[DFT (PBEsol)] Ba2 O9 Sr1 Ti3 in No. 35, -2.4% biaxial strain in the (010) plane: computed smallest direct gap = 1.784 eV
[HSEsol] Hf3SnS8, sheet: computed smallest direct gap = 0.839 eV
[HSE06 hybrid DFT] rock-salt ScN: computed smallest direct gap = 2.035 eV; vs experiment: smallest direct gap 2.1 eV (rock-salt)
[DFT (PBE)] Ca1 F1 H1 in No. 216: computed smallest direct gap = 5.064 eV